First-principles data

compound, symmetry, system, functional, surface energy [J/m²]
dittmarite-type KMgPO4·H2O, -, (010) surface, r2SCAN+rVV10, 0.54
Ce2Rh4Pt2B, P4/mmm, (112) surface, DFT (r2SCAN), 1.72
Cu9S5, R-3m, (01-15) surface, DFT (r2SCAN), 0.10
TiNiSi-type MnNiSi, -, (013) surface, DFT (r2SCAN), 2.05
CuPdS2, Pmna, (011) surface, DFT (r2SCAN), 0.58
Mg2HgZnS4, I-42m, (114) surface, DFT (r2SCAN), 0.62
TiCo6Ge6, P6/mmm, (0001) surface, DFT (r2SCAN), 1.69
K3NaFe2O8, P-3m1, (11-20) surface, DFT (r2SCAN), 0.35